According to r²SCAN, Ti2O (space group Cmcm, orthorhombic) has a K_0 of 187 GPa.

According to r²SCAN, Ag2RhF8 (space group C2/m, monoclinic) has a K_0 of 38 GPa.

According to r²SCAN, Sr6Ag2Al (space group Fmmm, orthorhombic) has a K_0 of 20 GPa.

At the r2SCAN+U level, Na2Co(SeO4)2·2H2O (space group P-1, triclinic) shows a K_0 of 48 GPa.

At the r²SCAN level, LaMg5In7 (space group Imm2, orthorhombic) shows a K_0 of 47 GPa.

At the r²SCAN level, BiSnSbO6 (space group P312, trigonal) shows a K_0 of 146 GPa.

At the r²SCAN level, BaNiPtAl5 (space group Imm2, orthorhombic) shows a K_0 of 75 GPa.

At the r²SCAN level, Ca6AgZn (space group I4/mmm) shows a K_0 of 24 GPa.

At the r²SCAN level, HfMnGe (space group P-62m, hexagonal) shows a K_0 of 124 GPa.

According to r2SCAN+rVV10, K2ScP2S7 (space group P-1, triclinic) has a K_0 of 25 GPa.

At the r²SCAN level, FeCoGe4 (space group I4/mcm) shows a K_0 of 117 GPa.

According to r²SCAN, Y2FeNi3Ge4 (space group P-4m2, tetragonal) has a K_0 of 126 GPa.

At the r2SCAN+rVV10 level, Mg2In2S5 (space group P-3m1) shows a K_0 of 43 GPa.

At the r²SCAN level, 6H-perovskite Ba3ErRu2O9 shows a K_0 of 134 GPa.

According to r2SCAN+U, MgMn2F6 (space group P42/mnm, tetragonal) has a K_0 of 98 GPa.

At the r²SCAN level, Cu2MgIn2S5 (space group Cm) shows a K_0 of 70 GPa.